Computed values

formula; symmetry; functional; result
GaSbO4; P21/c; r2SCAN; "u_rms(Ga) along a at 298 K 0.061 Å; rms displacement of Ga along the b axis at 298 K 0.067 Å; rms vibrational amplitude of gallium in the c direction at 298 K 0.063 Å; u_rms(Sb) along a at 298 K 0.051 Å; rms displacement of Sb along the b axis at 298 K 0.051 Å; rms vibrational amplitude of antimony in the c direction at 298 K 0.049 Å"
BaWO4; P21/c; r2SCAN; "u_rms(O) along a at 298 K 0.103 Å; rms displacement of O along the b axis at 298 K 0.099 Å; rms vibrational amplitude of oxygen in the c direction at 298 K 0.106 Å"
AlPTe4; P-42c; r2SCAN+rVV10; "rms vibrational amplitude of aluminum in the c direction at 298 K 0.142 Å; r.m.s. amplitude of thermal vibration of Al transverse to the c-axis at T = 298 K 0.141 Å; rms vibrational amplitude of phosphorus in the c direction at 298 K 0.130 Å; r.m.s. amplitude of thermal vibration of P transverse to the c-axis at T = 298 K 0.143 Å; rms vibrational amplitude of tellurium in the c direction at 298 K 0.146 Å; r.m.s. amplitude of thermal vibration of Te transverse to the c-axis at T = 298 K 0.152 Å"
NaGaGe2O6 clinopyroxene; -; r2SCAN; "u_rms(Ge) along a at 298 K 0.063 Å; rms displacement of Ge along the b axis at 298 K 0.070 Å; rms vibrational amplitude of germanium in the c direction at 298 K 0.067 Å; u_rms(O) along a at 298 K 0.082 Å; rms displacement of O along the b axis at 298 K 0.094 Å; rms vibrational amplitude of oxygen in the c direction at 298 K 0.089 Å"
BaAl4O7; Pnma; r2SCAN; "u_rms(Ba) along a at 298 K 0.133 Å; rms displacement of Ba along the b axis at 298 K 0.115 Å; rms vibrational amplitude of barium in the c direction at 298 K 0.128 Å; u_rms(Al) along a at 298 K 0.077 Å; rms displacement of Al along the b axis at 298 K 0.076 Å; rms vibrational amplitude of aluminum in the c direction at 298 K 0.076 Å"
CuAuAl2Te4; I-4; r2SCAN+rVV10; "rms vibrational amplitude of tellurium in the c direction at 298 K 0.112 Å; r.m.s. amplitude of thermal vibration of Te transverse to the c-axis at T = 298 K 0.109 Å"
LaY3Se6; P21/m; r2SCAN+rVV10; "u_rms(La) along a at 298 K 0.089 Å; rms displacement of La along the b axis at 298 K 0.080 Å; rms vibrational amplitude of lanthanum in the c direction at 298 K 0.091 Å; u_rms(Y) along a at 298 K 0.096 Å; rms displacement of Y along the b axis at 298 K 0.089 Å; rms vibrational amplitude of yttrium in the c direction at 298 K 0.091 Å"
CsBO2; R-3c; r2SCAN; "rms vibrational amplitude of cesium in the c direction at 298 K 0.179 Å; r.m.s. amplitude of thermal vibration of Cs transverse to the c-axis at T = 298 K 0.157 Å; rms vibrational amplitude of boron in the c direction at 298 K 0.173 Å; r.m.s. amplitude of thermal vibration of B transverse to the c-axis at T = 298 K 0.125 Å; rms vibrational amplitude of oxygen in the c direction at 298 K 0.215 Å; r.m.s. amplitude of thermal vibration of O transverse to the c-axis at T = 298 K 0.131 Å"
Sr2ZnGe2OS6; P-421m; r2SCAN; "rms vibrational amplitude of strontium in the c direction at 298 K 0.113 Å; r.m.s. amplitude of thermal vibration of Sr transverse to the c-axis at T = 298 K 0.107 Å; rms vibrational amplitude of zinc in the c direction at 298 K 0.104 Å; r.m.s. amplitude of thermal vibration of Zn transverse to the c-axis at T = 298 K 0.104 Å; rms vibrational amplitude of germanium in the c direction at 298 K 0.086 Å; r.m.s. amplitude of thermal vibration of Ge transverse to the c-axis at T = 298 K 0.090 Å"
La3BiO3; C2/m; r2SCAN; "u_rms(O) along a at 298 K 0.106 Å; rms displacement of O along the b axis at 298 K 0.090 Å; rms vibrational amplitude of oxygen in the c direction at 298 K 0.106 Å"
Ag2PdPt3S8; P2/m; r2SCAN; "u_rms(Pt) along a at 298 K 0.078 Å; rms displacement of Pt along the b axis at 298 K 0.070 Å; rms vibrational amplitude of platinum in the c direction at 298 K 0.073 Å; u_rms(S) along a at 298 K 0.089 Å; rms displacement of S along the b axis at 298 K 0.081 Å; rms vibrational amplitude of sulfur in the c direction at 298 K 0.088 Å"
langasite-type Ba3Zn3(TeO6)(PO4)2; -; r2SCAN; "rms vibrational amplitude of barium in the c direction at 298 K 0.096 Å; r.m.s. amplitude of thermal vibration of Ba transverse to the c-axis at T = 298 K 0.092 Å; rms vibrational amplitude of zinc in the c direction at 298 K 0.081 Å; r.m.s. amplitude of thermal vibration of Zn transverse to the c-axis at T = 298 K 0.097 Å; rms vibrational amplitude of phosphorus in the c direction at 298 K 0.077 Å; r.m.s. amplitude of thermal vibration of P transverse to the c-axis at T = 298 K 0.078 Å"